DFT results

- I4/mmm In(101) on Fd-3m ZnFe2O4(111): r2SCAN+rVV10 (remark: this method failed a lab check: work of separation) separation work 1.36 J m⁻²
- monoclinic ZnV2O6(10-1)/tetragonal TlInTe2(100) interface: r2SCAN+rVV10 separation work 0.35 J m⁻², shortest interatomic distance across the interface 2.63 Å, interfacial dipole 0.21 eV
- CuZn(110) on a N-terminated Ta2N(−12−11) (ε-Fe2N type) substrate: r2SCAN+rVV10 ideal work of separation (W_sep) 2.63 J m⁻², work of adhesion Wad (at most 2γ_metal) 2.63 J m⁻², contact angle 51 deg, interfacial distance 1.40 Å
- Pm-3m HoRh(111) on P63/mmc WS2(0001): r2SCAN+rVV10 (remark: this method failed a lab check: work of separation) separation work 1.24 J m⁻²
- Pm-3m Ca3PN(110) on F-43m CdS(110): r2SCAN+rVV10 separation work 1.22 J m⁻², shortest interatomic distance across the interface 2.20 Å, interfacial dipole -2.74 eV
- bcc V(110)/monoclinic MgGeO3(11-1) interface: r2SCAN+rVV10 (remark: this method failed a lab check: work of separation) separation work 3.36 J m⁻²
- P6/mmm SrPd5(10-10) on P42/mnm TiO2(101): r2SCAN+rVV10 (remark: this method failed a lab check: work of separation) separation work 1.58 J m⁻²
- orthorhombic Sc2S3(001)/cubic MgTe2(110) interface: r2SCAN+rVV10 separation work 0.41 J m⁻², shortest interatomic distance across the interface 2.59 Å, interfacial dipole -0.75 eV